First-principles data

Q: What does DFT (PBEsol) give for the (100) FeCoGa surface [#107] (film thickness 4.3 Å)?
A: The net magnetic moment μ is 1.34 μB per atom.

Q: What does GFN1-xTB (tight binding) give for V_O⁰ (site 2 of 3) in NbTi3O8 [#12] (36 atoms/cell)?
A: The electronic density of states near the Fermi level (within about 0.4 eV) is 0.706 states/eV per atom.

Q: What does DFT (PBEsol) give for W_Co⁰ in WCoPt [#44] (27-atom supercell, referenced to the pure elements)?
A: The formation energy is 1.33 eV.

Task: estimate the DFT (PBEsol) result for Sn3Si3N8 [#44].
Answer: harmonic mean of the directional hole effective masses 0.744 m0, arithmetic mean of the Voigt and Reuss shear moduli 125.3 GPa, E_Hill 316.8 GPa, ω_max(Γ) of the simulation cell 880.9 cm⁻¹, isotropic Poisson ratio (VRH) 0.264 and calculated Vickers hardness (empirical relation) 18.92 GPa

Task: estimate the PBEsol+DMFT result for Rb2KRhCl6 [#164].
Answer: largest screened d-shell local moment in the paramagnetic phase 0.013 μB and max. d-shell μ_inst 1.083 μB

Task: estimate the r2SCAN+rVV10 result for Cu_Zn in β-ZnMoO4 (substitution level 1/4).
Answer: net spin magnetization integrated over the cell 1 μB and maximum site-projected spin moment 0.704 μB

Task: estimate the hybrid DFT (HSE06) result for a (10-10) film of AgTl2VCl6 (about 12 Å thick (on the ordered crystal's own axes), with Br for the outermost Cl).
Answer: maximum site-projected spin moment 1.821 μB

Task: estimate the r2SCAN+SOC result for V_Si⁰ (site 1 of 3) in Zr2RhPt3Si4 [#115] (40-atom supercell, referenced to the pure elements) (remark: doubtful: it includes the strain energy of another functional's geometry).
Answer: formation energy 1.81 eV

Q: What does hybrid DFT (HSE06) give for the (10-10) La3CrAl3Ge2 surface [#189] (film thickness 6.2 Å)?
A: The workfunction is 2.72 eV.

Task: estimate the hybrid DFT (HSE06) result for the (100) surface of FeRhNi2 [I4/mmm] (3.6 Å film).
Answer: calculated electronic band gap 0.00 eV

Task: estimate the vdW-DF2 result for fluorite-type PtSn2.
Answer: electronic density of states near the Fermi level (within about 0.4 eV) 0.386 states/eV per atom

Task: estimate the hybrid DFT (HSE06) result for the (100) Sr4Sb2N surface [#139] (film thickness 7.5 Å).
Answer: calculated electronic band gap 0.00 eV

Q: What does DFT (r2SCAN) give for BaMg3 [#225]?
A: The formation energy from the elements is 0.00 eV atom⁻¹.

Q: What does DFT (PBEsol) give for the (100) PbCdSnTe3 surface [#44] (film thickness 8.8 Å)?
A: The electron affinity (EA) is 4.45 eV.

Task: estimate the DFT (r2SCAN) result for Ta6OsRu [#123].
Answer: electronic density of states near the Fermi level (within about 0.4 eV) 0.479 states/eV per atom and ΔH_mix relative to Ta3Ru (P4/mmm) and Ta3Os (P4/mmm) -2.439 meV atom⁻¹

Q: What does DFT (r2SCAN) give for Rb6TeSe5 [#157]?
A: The atomic volume is 40.9 Å^3/atom.